First-principles data

crystal & system & theory & remark & result \\
\hline
amorphous 2:1:1 indium-gallium-zinc oxide & O atom (bonded to 2 In and 1 Ga; 2.26 Å from the defect) at an O vacancy (charge +2; the missing O was bonded to 1 In and 2 Ga; nearest metals Ga at 2.3 Å, In at 2.5 Å, Ga at 2.6 Å, In at 3.1 Å and In at 3.6 Å) & r2SCAN meta-GGA & such values missed their lab check; a learned potential made the glass & quadrupole coupling C_Q of ¹⁷O 5.66 MHz; field-gradient asymmetry η 0.57 \\
amorphous indium-zinc oxide (1:3 In:Zn) & O atom (bonded to 4 Zn at 1.97 to 2.09 Å), defect-free, quenched sample 4 & r2SCAN with semicore states & such values missed their lab check; a learned potential made the glass & quadrupole coupling C_Q of ¹⁷O -2.17 MHz \\
a-InGaZnO$_{4}$ (cooling rate 270 K/ps) & O atom (bonded to 2 In, 1 Ga and 1 Zn; 3.93 Å from the defect) at interstitial H (charge -1; as H on metal; nearest metals Zn at 1.6 Å, In at 1.8 Å, Zn at 3.0 Å, Ga at 3.2 Å and In at 3.3 Å) & LAK on r2SCAN geometries & such values missed their lab check; a learned potential made the glass; usually not the lowest form at this charge; includes a lasting rearrangement of the glass; the sign means little, as η is near 1 & quadrupole coupling C_Q of ¹⁷O 2.68 MHz \\
amorphous 2:2:1 indium-gallium-zinc oxide & O atom (bonded to 1 In and 2 Zn at 1.91 to 2.11 Å), defect-free, quenched sample 3 & r2SCAN meta-GGA & such values missed their lab check; a learned potential made the glass & quadrupole coupling C_Q of ¹⁷O 4.87 MHz; field-gradient asymmetry η 0.62 \\
amorphous In-Ga-Zn oxide (In:Ga:Zn = 1:3:2) & O atom (bonded to 2 Ga and 1 Zn at 1.83 to 1.90 Å), defect-free, quenched sample 7 & r2SCAN with semicore states & such values missed their lab check; a learned potential made the glass & quadrupole coupling C_Q of ¹⁷O 4.98 MHz \\
amorphous 4:1:1 indium-gallium-zinc oxide & O atom (bonded to 3 In and 1 Zn; 2.64 Å from the defect) at interstitial H (charge -1; as a hydroxyl; nearest metals Zn at 2.3 Å, In at 2.5 Å, In at 2.6 Å, In at 2.6 Å and In at 2.8 Å) & HSE06 on r2SCAN geometries & such values missed their lab check; a learned potential made the glass; it may ionize in a larger cell; metals trap two of the electrons, and in HSE06 such forms are almost never as stable as charge +1 & quadrupole coupling C_Q of ¹⁷O 3.31 MHz \\
amorphous 3:1:2 indium-gallium-zinc oxide & O atom (bonded to 1 In and 3 Zn; 3.76 Å from the defect) at an O vacancy holding two H (charge 0; as two H on metals; the missing O was bonded to 2 In and 1 Ga; nearest metals Ga at 1.8 Å, In at 2.1 Å, In at 2.4 Å, Ga at 3.4 Å and Zn at 3.5 Å) & HSE06 on r2SCAN geometries & such values missed their lab check; a learned potential made the glass; the sign means little, as η is near 1 & quadrupole coupling C_Q of ¹⁷O 2.49 MHz \\
amorphous 1:4:1 indium-gallium-zinc oxide & O atom (bonded to 1 In and 2 Ga; 2.99 Å from the defect) at interstitial H (charge -1; as H on metal; nearest metals Ga at 1.6 Å, Ga at 2.9 Å, Ga at 3.1 Å, In at 3.2 Å and In at 3.2 Å) & HSE06 on r2SCAN geometries & such values missed their lab check; a learned potential made the glass; usually not the lowest form at this charge; includes a lasting rearrangement of the glass & quadrupole coupling C_Q of ¹⁷O 6.91 MHz \\
amorphous 1:3:6 indium-gallium-zinc oxide & O atom (bonded to 1 Ga and 2 Zn at 1.81 to 1.96 Å), defect-free, quenched sample 4 & LAK on r2SCAN geometries & such values missed their lab check; a learned potential made the glass & quadrupole coupling C_Q of ¹⁷O 4.32 MHz \\
amorphous 10:1:1 indium-gallium-zinc oxide & O atom (bonded to 3 In and 1 Zn at 1.98 to 2.32 Å), defect-free, quenched sample 3 & r2SCAN meta-GGA & such values missed their lab check; a learned potential made the glass & quadrupole coupling C_Q of ¹⁷O -2.80 MHz; field-gradient asymmetry η 0.51 \\
amorphous indium-gallium oxide (1:1 In:Ga) & O atom (bonded to 1 In and 2 Ga; 2.86 Å from the defect) at an O vacancy holding two H (charge 0; as two H on metals; the missing O was bonded to 1 In and 2 Ga; nearest metals Ga at 1.8 Å, In at 2.1 Å, Ga at 2.9 Å, Ga at 3.0 Å and Ga at 3.3 Å) & HSE06 on r2SCAN geometries & such values missed their lab check; a learned potential made the glass; includes a lasting rearrangement of the glass & quadrupole coupling C_Q of ¹⁷O 5.74 MHz \\
amorphous In$_{2}$O$_{3}$ & O atom (bonded to 3 In at 2.10 to 2.13 Å), defect-free, quenched sample 2 & LAK on r2SCAN geometries & such values missed their lab check; a learned potential made the glass & quadrupole coupling C_Q of ¹⁷O 4.89 MHz \\
amorphous 2:1:2 indium-gallium-zinc oxide & O atom (bonded to 1 In, 1 Ga and 1 Zn; 3.01 Å from the defect) at an O vacancy (charge 0; the missing O was bonded to 1 In, 1 Ga and 1 Zn; nearest metals Ga at 1.5 Å, Zn at 1.6 Å, In at 2.2 Å, Zn at 3.3 Å and Zn at 3.4 Å) & HSE06 on r2SCAN geometries & such values missed their lab check; a learned potential made the glass & quadrupole coupling C_Q of ¹⁷O 4.77 MHz \\
amorphous indium-gallium oxide (3:1 In:Ga) & O atom (bonded to 4 In at 2.12 to 2.28 Å), defect-free, quenched sample 1 & HSE06 on r2SCAN geometries & such values missed their lab check; a learned potential made the glass & quadrupole coupling C_Q of ¹⁷O -2.40 MHz \\
amorphous 4:2:3 indium-gallium-zinc oxide & O atom (bonded to 3 In and 1 Zn at 1.87 to 2.27 Å), defect-free, quenched sample 1 & r2SCAN with semicore states & such values missed their lab check; a learned potential made the glass & quadrupole coupling C_Q of ¹⁷O 1.32 MHz \\